compound  symmetry  system  functional  remark  result  expt.
Al3B5N4P4  Cm  -4.5% uniaxial strain along [100]  PBE+D3(BJ)  -  density of states within about 0.4 eV of the Fermi level 0.147 states/eV per atom; energy relative to the unstrained cell 10.63 meV/atom; uniaxial stress, positive in tension -6.260 GPa  -
LiAuO  Fddd  -  DFT (r2SCAN)  -  electron effective mass 1.23 m_e  -
TiWGe2Si2  C2  -  MACE-MPA-0 (machine-learned potential)  -  volume 14.6 Å³/atom  -
Mg3Sb2  Pn-3m  -  HSE06@PBE  -  calculated smallest direct gap 0.947 eV  -
RePtSb  F-43m  on the lattice of MnPtSb  DFT (PBEsol)  -  lowest optical phonon at the zone centre (negative if imaginary) 110.7 cm⁻¹  -
rutile ZnF2  P4_2/mnm  +1.6% uniaxial strain along [100], other dimensions held  DFT (PBEsol)  doubtful  hole mass (harmonic mean over directions) 3.189 m_e  -
InGaP2  P3m1  +1.2% biaxial strain in the (0001) plane  DFT (PBEsol)  -  lowest optical phonon at the zone centre (negative if imaginary) 60.15 cm⁻¹  -
PdSb  P6_3/mmc  started as wurtzite  SCAN  doubtful  mean Fermi velocity 6.720 10⁵ m/s  -
MgPbS2  P4/mmm  -  DFT (PBEsol)  -  formation energy -0.86 eV/atom  -
Pt3Rh  Cmmm  -  DFT (PBEsol)  -  volume 14.6 Å³/atom  -
SnSiO4  C2  -  DFT (PBEsol)  -  shear modulus (Hill average) 12.93 GPa; Young's modulus (Hill average) 32.34 GPa; Poisson's ratio (Hill average) 0.251; longitudinal speed of sound in a polycrystal 3.446 km/s; transverse speed of sound in a polycrystal 1.988 km/s  -
Ba2PbZr3O9  P4/mmm  -  DFT (PBE)  -  electron effective mass 0.55 m_e  -
CdInGaSe4  I-4  -4.5% biaxial strain in the (110) plane  DFT (PBE)  -  electron effective mass 0.11 m_e  -
Mg3ZnO4  Pm-3m  at 15 GPa  DFT (r2SCAN)  -  static dielectric constant 9.7  -
RuCoNiSi6  Imm2  at 16 GPa  DFT (PBEsol)  -  volume 12.5 Å³/atom  -
TlI  Pm-3m  on the lattice of CsI  DFT (PBE)  -  calculated smallest direct gap 2.138 eV  unstrained TlI (Cmcm): band gap = 2.79 eV
MgZn3O4  P3m1  -  PET-OMat-S (machine-learned potential)  without LO-TO splitting  highest zone-center phonon 574 cm-1  -
LaBiAl2O6  P4_2/mcm  -  LAK  doubtful: it includes the strain energy of another functional's geometry  energy relative to the I-42m order 3.295 meV/atom  -
Sr2HfSnO6  P4/mmm  started as P4mm  MACE-MPA-0 (machine-learned potential)  -  energy relative to the P4/mmm structure 0.00 meV/atom  -
CaMn4O8  R-3m  +1% biaxial strain in the (0001) plane, other dimensions held  SevenNet-0 (machine-learned potential)  -  energy relative to the unstrained cell 2.196 meV/atom; mean in-plane stress, positive in tension 2.566 GPa  -
Pb3S2Se  Immm  -  PET-OMat-S (machine-learned potential)  -  volume 28.1 Å³/atom  -
Mn4GaAlB4  C2/m  +1.5% biaxial strain in the (010) plane  DFT-LDA  -  magnetic moment 0.13 μB/atom  -
wurtzite GaP  -  +0.75% biaxial strain in the (0001) plane  DFT (PBEsol)  -  hole mass (harmonic mean over directions) 0.253 m_e; energy relative to the unstrained cell 1.397 meV/atom; mean in-plane stress, positive in tension 1.468 GPa  unstrained GaP (sphalerite, F-43m): hole mass = 0.67 m_e
Pb2SSeTe2  C2/m  -  rSCAN  doubtful: it includes the strain energy of another functional's geometry  formation energy -0.10 eV/atom  -